Simulation summary

At the PBEsol level, Heusler Fe2VGe shows a net magnetization of 0.00 μ_B/atom.
According to r²SCAN, Nb6Mn6ZnGaSi4 [P3] has a density ρ of 7.00 g cm⁻³, a formation energy ΔEcp relative to the most competing phases of 37 meV atom⁻¹, an E_coh of 4.95 eV/atom and a DOS at the Fermi level of 0.36 per eV per atom.
At the r²SCAN+U level, CuZnNiO3 [P21/c] shows a net magnetization of 0.00 μ_B/atom.
At the r²SCAN+rVV10 level, VFe6Ir2Ga3 [Imm2] shows a net magnetization of 1.17 μ_B/atom.
At the r²SCAN+U+V (U and V by linear response) level, MgScCl4 [P-3m1] (element: Sc) shows a largest atomic magnetic moment from r²SCAN+U+V of 0.67 Bohr magnetons.
At the r²SCAN level, the (112) face of NaAgF4 [I4/mcm] shows an E_surf of 0.34 J m-2.
According to r²SCAN+U, K2Mg3O4 [Ibam] has an average volume per atom of 15.3 Å³/atom.
According to a fit to the RPA's screening (on r²SCAN's bands), Li3GaP2 [Cmce] has a screening parameter of 1.18 Å⁻¹.
At the r²SCAN level, Zn4O2NF [Cmcm] shows a density ρ of 5.17 g cm⁻³, a formation energy ΔEcp relative to the most competing phases of 31 meV atom⁻¹ and an E_coh of 3.45 eV/atom.
According to r²SCAN+rVV10, Cu3SiTe [Cmcm] has a DOS at the Fermi level of 0.28 per eV per atom.
According to r²SCAN+U, Lu2NiO4 [P21/c] has a ΔHf of -3.06 eV/atom.
At the r²SCAN level, NaBaAlWO6 [P4/nmm] shows an incompressibility of 180 GPa.
At the r²SCAN+U level, CoMnSc2O6 [P31m] shows a calculated band-gap energy of 0.29 eV.
According to HSE06, K8MgSc6GeS16 [P2/m] has an average volume per atom of 22.8 Å³/atom.
According to r²SCAN, the (103) face of Na2YbMgS3 [Pnma] has a workfunction of 2.79 eV.
According to r²SCAN+rVV10, ScCr3As3 [P63/mmc] has a density ρ of 5.76 g cm⁻³, a formation energy ΔEcp relative to the most competing phases of 227 meV atom⁻¹, an E_coh of 3.99 eV/atom and a DOS at the Fermi level of 0.57 per eV per atom.
According to r²SCAN, Pt2IrO6 [P-3m1] has an average volume per atom of 12.1 Å³/atom.
At the PET-MAD, harmonic, on a structure that the potential relaxed and DFT didn't level, ScWCu2C [C2/m] shows a highest zone-centre mode wavenumber from an ML force field neglecting LO/TO splitting of 711 cm^-1, a lowest vibrational wavenumber among modes that double the unit cell (machine-learned force field, negative when imaginary) of 6 cm^-1, a largest imaginary phonon frequency from a machine-learning potential (given as negative, 0 if none) of 0 cm^-1, a MLIP maximum phonon frequency of 711 cm^-1, an average phonon frequency from a machine-learning interatomic potential of 255 cm^-1 and an edge ratio ν_high/ν_low of the lowest-lying vibrational band gap predicted by an ML potential (1 for a gapless spectrum) of 1.5.
According to r²SCAN, the (001) face of Zr4CoPd4Pb4 [P-42m] has an E_surf of 1.36 J m-2.
At the r²SCAN level, Sr2MnOS3 [P21] shows a net magnetization of 0.00 μ_B/atom.
At the r²SCAN level, LaYMo2N6 [Pc] shows a net magnetization of 0.00 μ_B/atom.
At the r²SCAN+rVV10 level, Ag2MnSe3S [P21/c] (remark: the magnetic order is undecided) shows a maximum magnetic moment on an individual atom of 3.21 Bohr magnetons, a volume magnetization μ0M of 0.24 T, an absolute spin polarisation at the Fermi level of 9 % and an energy advantage of parallel spin alignment over the best alternative arrangement of 0.0 meV per magnetic atom.
According to PBEsol, TiV2Al [F-43m] has an incompressibility of 158 GPa.
At the r²SCAN+rVV10 level, Cu2Ta2Se5 [Cmcm] shows a ΔHf of -0.58 eV/atom.